SnSiGe2 [R3m], neutral missing Sn atom (site 1 of 2), 32-atom cell, from the pure elements | LDA | defect formation energy 1.80 eV
PbMgSeTe [R3m], neutral missing Te atom, 28-atom cell, from the pure elements | TPSS (remark: doubtful: it includes the strain energy of another functional's geometry) | defect formation energy 1.90 eV
9R Li [R-3m], neutral Li vacancy (site 2 of 2), 48-atom cell, from the pure elements | PET-MAD-S 1.6 (machine-learned potential) | defect formation energy 0.58 eV
TiSiC2 [P3m1], neutral missing C atom (site 1 of 8), 48-atom cell, from the pure elements | LDA (remark: doubtful: it includes the strain energy of another functional's geometry) | defect formation energy 1.16 eV
NbTaO5 [Pmm2], neutral Nb-on-Ta antisite defect, 28-atom cell, from the pure elements | PBE | defect formation energy 0.52 eV
Zr3HfO8 [Amm2], neutral missing O atom (site 3 of 6), 24-atom cell, from the pure elements | PBE | defect formation energy 5.85 eV
Na3SbO3 [I-43m], neutral interstitial Li atom, 28-atom cell, from the pure elements | MACE-MPA-0 (machine-learned potential) | defect formation energy -0.17 eV
Hg5In2Te8 [I-4m2], neutral Hg interstitial, 30-atom cell, from the pure elements | PET-OMat-S (machine-learned potential) | defect formation energy 1.22 eV